Simulation summary

| compound | symmetry | method | remark | result |
|---|---|---|---|---|
| Al4PSb3 | Amm2 | r²SCAN | without LO-TO splitting | highest-frequency Γ mode without LO–TO splitting 372 cm-1 |
| SnGe2As3 | Cm | rVV10 | - | atomic volume 26.2 Å3/atom |